DFT results

With PBEsol, we obtain for Pb$_4$Sn$_2$S$_2$Te$_3$Se (Cm) a density of 7.569 g/cm³, a mean distance to the nearest neighbour of 2.989 Å, a lattice constant a of 22.57 Å, a lattice constant b of 4.347 Å, a lattice constant c of 7.554 Å and a β of the conventional cell of 109.5 °. With PBEsol, we obtain for Mg$_3$HgSe$_2$Te$_2$ (Amm2) a density of 4.738 g/cm³, a mean distance to the nearest neighbour of 2.649 Å, a lattice constant a of 4.420 Å, a lattice constant b of 8.809 Å, a lattice constant c of 12.36 Å and a mean distance from Mg to its 4 nearest neighbours of 2.681 Å. With r2SCAN, we obtain for Ta$_4$NbMo$_2$ (Cmmm) a density of 13.47 g/cm³, a mean distance to the nearest neighbour of 2.691 Å, a lattice constant a of 5.148 Å, a lattice constant b of 8.963 Å, a lattice constant c of 5.391 Å and a mean distance from Nb to its 4 nearest neighbours of 2.584 Å. Calculations on ordered Sn$_{0.45}$Ge$_{0.15}$Si$_{0.4}$ (C2) with r2SCAN yield a density of 4.682 g/cm³, a mean distance to the nearest neighbour of 2.548 Å, a lattice constant a of 5.975 Å, a lattice constant b of 30.02 Å, a lattice constant c of 5.975 Å and a β of the conventional cell of 90.21 °. With PBEsol, we obtain for DyY$_2$PdIn$_5$ (Amm2) a density of 8.032 g/cm³, a mean distance to the nearest neighbour of 2.896 Å, a lattice constant a of 4.449 Å, a lattice constant b of 12.83 Å, a lattice constant c of 7.394 Å and a mean distance from Y to its 11 nearest neighbours of 3.293 Å. Calculations on W$_4$AlIn$_3$O$_{16}$ (P$\bar{1}$) with r2SCAN yield a density of 8.091 g/cm³, a mean distance to the nearest neighbour of 1.967 Å, a lattice constant a of 6.325 Å, a lattice constant b of 7.342 Å, a lattice constant c of 7.355 Å and a mean distance from Al to its 6 nearest neighbours of 1.990 Å. Calculations on BaSnO2 (Pmmn) with HSE06 (remark: doubtful: two programs disagree under PBEsol) yield a density of 4.840 g/cm³ and a lattice constant a of 4.005 Å. Calculations on Zn$_5$CdSnO$_8$ (Immm) with HSE06 yield a density of 6.713 g/cm³, a mean distance to the nearest neighbour of 2.118 Å, a lattice constant a of 6.134 Å, a lattice constant b of 6.306 Å, a lattice constant c of 8.774 Å and a mean distance from Cd to its 6 nearest neighbours of 2.280 Å. Calculations on TaTiCo$_5$Ru (Pmm2) with r2SCAN yield a density of 10.81 g/cm³, a mean distance to the nearest neighbour of 2.477 Å, a lattice constant a of 4.115 Å, a lattice constant b of 5.168 Å, a lattice constant c of 4.513 Å and a mean distance from Co to its 12 nearest neighbours of 2.562 Å. With r2SCAN, we obtain for Lu$_3$Te$_2$SeH$_3$ (R32) a density of 9.086 g/cm³, a mean distance to the nearest neighbour of 2.450 Å, a lattice constant a of 6.702 Å, a lattice constant c of 12.15 Å, a mean distance from Te to its 12 nearest neighbours of 3.021 Å and a mean distance from Se to its 12 nearest neighbours of 3.005 Å. Calculations on VCrFe4Pt18 (I4/mmm) with PBEsol (remark: not the ground state) yield a density of 18.45 g/cm³, a mean distance to the nearest neighbour of 2.723 Å, a lattice constant a of 5.460 Å, a lattice constant c of 23.18 Å, a mean distance from V to its 12 nearest neighbours of 2.724 Å and a mean distance from Cr to its 12 nearest neighbours of 2.729 Å. With r2SCAN, we obtain for PdGe$_3$P$_2$ (P1) a density of 5.718 g/cm³, a mean distance to the nearest neighbour of 2.370 Å, a lattice constant a of 5.008 Å, a lattice constant b of 5.709 Å, a lattice constant c of 8.301 Å and a mean distance from Ge to its 4 nearest neighbours of 2.426 Å. Calculations on Sc3NiPtCu3 (P-62c) with r2SCAN yield a density of 7.321 g/cm³, a mean distance to the nearest neighbour of 2.618 Å, a lattice constant a of 6.552 Å, a lattice constant c of 7.069 Å, a mean distance from Ni to its 9 nearest neighbours of 2.648 Å and a mean distance from Pt to its 9 nearest neighbours of 2.676 Å. Calculations on PdCuAg$_5$Au (Fmm2) with r2SCAN yield a density of 11.53 g/cm³, a mean distance to the nearest neighbour of 2.794 Å, a mean distance from Au to its 12 nearest neighbours of 2.894 Å and a mean distance from Ag to its 12 nearest neighbours of 2.857 Å. Calculations on Nb$_3$Ge (niobium-germanium) (Cmcm) with r2SCAN yield a density of 8.527 g/cm³, a mean distance to the nearest neighbour of 2.769 Å, a lattice constant a of 6.066 Å, a lattice constant b of 9.544 Å, a lattice constant c of 4.727 Å and a mean distance from Nb to its 11 nearest neighbours of 2.896 Å. Measurements on Nb3Ge (β-W type, Pm-3n) find a density of 8.47 g/cm³ (X-ray density). Calculations on Sc$_3$Pd$_2$Al$_3$Ga (P$\bar{6}$) with r2SCAN yield a density of 5.200 g/cm³, a mean distance to the nearest neighbour of 2.667 Å, a lattice constant c of 4.053 Å, a mean distance from Ga to its 4 nearest neighbours of 2.696 Å and a mean distance from Al to its 4 nearest neighbours of 2.604 Å. Calculations on PbCdSn$_2$Te$_4$ (Pmmm) with PBEsol yield a density of 7.242 g/cm³, a mean distance to the nearest neighbour of 3.078 Å, a lattice constant a of 4.415 Å, a lattice constant b of 6.289 Å, a lattice constant c of 8.814 Å and a mean distance from Te to its 6 nearest neighbours of 3.129 Å. Calculations on Cd$_3$Zn$_2$Te$_3$Se$_2$ (Cm) with HSE06 yield a density of 5.579 g/cm³, a mean distance to the nearest neighbour of 2.628 Å, a lattice constant a of 14.45 Å, a lattice constant b of 4.395 Å, a lattice constant c of 10.82 Å and a β of the conventional cell of 119.1 °. With PBEsol, we obtain for La$_2$NiPdZn (Cm) a density of 8.095 g/cm³, a mean distance to the nearest neighbour of 2.727 Å, a mean distance from Ni to its 10 nearest neighbours of 2.895 Å and a mean distance from Pd to its 10 nearest neighbours of 2.912 Å. With HSE06, we obtain for Rb$_3$K$_2$CuAs$_2$ (R$\bar{3}$m) a density of 3.402 g/cm³, a mean distance to the nearest neighbour of 3.070 Å, a lattice constant a of 5.866 Å, a lattice constant c of 26.93 Å and a mean distance from As to its nearest neighbour of 2.345 Å. Calculations on ScTi$_3$Co$_6$Ni$_2$ (R3m) with r2SCAN (remark: doubtful) yield a density of 7.151 g/cm³, a mean distance to the nearest neighbour of 2.487 Å, a lattice constant a of 4.688 Å, a lattice constant c of 24.14 Å, a mean distance from Co to its 6 nearest neighbours of 2.371 Å and a mean distance from Ni to its 6 nearest neighbours of 2.425 Å. Calculations on Co$_3$PtCu$_8$Al$_2$ (Pm) with PBEsol yield a density of 9.292 g/cm³, a mean distance to the nearest neighbour of 2.501 Å, a lattice constant a of 4.488 Å, a lattice constant b of 2.610 Å, a lattice constant c of 14.34 Å and a β of the conventional cell of 96.32 °. With r2SCAN, we obtain for AlGa$_3$Ge$_4$O$_{14}$ (P1) a density of 4.745 g/cm³, a mean distance to the nearest neighbour of 1.755 Å, a lattice constant a of 5.349 Å, a lattice constant b of 5.384 Å, a lattice constant c of 9.838 Å and a mean distance from Al to its 5 nearest neighbours of 1.848 Å. Calculations on Nb$_3$VO$_8$ (C2/m) with r2SCAN yield a density of 4.670 g/cm³, a mean distance to the nearest neighbour of 1.874 Å, a lattice constant a of 8.903 Å, a lattice constant b of 5.932 Å, a lattice constant c of 6.163 Å and a β of the conventional cell of 90.91 °. With HSE06, we obtain for irarsite (IrAsS) (P2$_1$3) a density of 10.28 g/cm³, a mean distance to the nearest neighbour of 2.330 Å, a lattice constant a of 5.781 Å and a mean distance from As to its 4 nearest neighbours of 2.400 Å. As measured, IrAsS (pyrite type, Pa-3) has a density of 10.23 g/cm³ (298 K, X-ray density). Calculations on Ti$_4$Fe$_2$Ir$_4$Pd$_2$Zn$_3$Ga (Fmm2) with r2SCAN yield a density of 11.71 g/cm³, a mean distance to the nearest neighbour of 2.585 Å, a lattice constant a of 8.422 Å, a lattice constant b of 8.437 Å, a lattice constant c of 12.38 Å and a mean distance from Zn to its 14 nearest neighbours of 2.789 Å. Calculations on CsNaCdO$_2$ (C2/c) with PBEsol yield a density of 5.302 g/cm³, a mean distance to the nearest neighbour of 2.416 Å, a lattice constant a of 7.200 Å, a lattice constant b of 10.34 Å, a lattice constant c of 6.159 Å and a β of the conventional cell of 124.8 °. With r2SCAN, we obtain for NaLiMnI$_2$Br$_2$ (C2) a density of 3.494 g/cm³, a mean distance to the nearest neighbour of 2.628 Å, a lattice constant a of 9.364 Å, a lattice constant b of 9.556 Å, a lattice constant c of 6.912 Å and a β of the conventional cell of 130.0 °. With r2SCAN+D3(BJ), we obtain for ScAsS$_3$ (P2$_1$/m) a density of 3.366 g/cm³, a mean distance to the nearest neighbour of 2.415 Å, a lattice constant a of 6.477 Å, a lattice constant b of 3.610 Å, a lattice constant c of 9.119 Å and a β of the conventional cell of 90.16 °. Calculations on LaCe$_3$In$_2$Ge$_4$ (Amm2) with PBEsol yield a density of 7.536 g/cm³, a mean distance to the nearest neighbour of 2.795 Å, a lattice constant a of 4.340 Å, a lattice constant b of 10.41 Å, a lattice constant c of 10.53 Å and a mean distance from La to its 15 nearest neighbours of 3.466 Å. With r2SCAN, we obtain for Hf$_5$TiCuTe$_2$ (Amm2) a density of 11.48 g/cm³, a mean distance to the nearest neighbour of 2.777 Å, a lattice constant a of 3.728 Å, a lattice constant b of 12.98 Å, a lattice constant c of 7.528 Å and a mean distance from Hf to its 11 nearest neighbours of 3.076 Å. With PBEsol, we obtain for RbNaPtC$_6$N$_6$ (P312) a density of 2.565 g/cm³, a mean distance to the nearest neighbour of 1.433 Å, a lattice constant a of 7.171 Å, a lattice constant c of 6.682 Å, a mean distance from Na to its 6 nearest neighbours of 2.552 Å and a mean distance from Rb to its 6 nearest neighbours of 2.939 Å.